First-principles data

When trigonal Ti3SO5 [#157] is calculated with RPA@r2SCAN (remark: doubtful: the cell and its end members may not have kept one structure), the mixing energy relative to TiS2 and TiO2 in the P-3m1 structure is 23.07 meV/atom.